Calculated properties

Task: estimate the r2SCAN result for an O atom (bonded to 2 In and 1 Ga; to 2 In and 2 Ga without the defect; 3.96 Å from the defect) at an O vacancy holding two H (charge +2; as one H on metal and a hydroxyl; the missing O was bonded to 1 In, 1 Ga and 1 Zn; nearest metals Ga at 1.6 Å, Zn at 2.0 Å, Zn at 3.0 Å, In at 3.0 Å and In at 3.6 Å) in underdense amorphous InGaZnO4 of density 5.24 g/cm³ (remark: not checked against measurements; a learned potential made the glass; without the cell's charged background, about 0.2 eV higher per unit of positive charge; with the core hole its sign may differ).
Answer: initial-state oxygen 1s core-electron binding energy minus its mean value in the film without defects 0.10 eV and O 1s BE shift (initial state only, same atom, defective minus pristine) -0.10 eV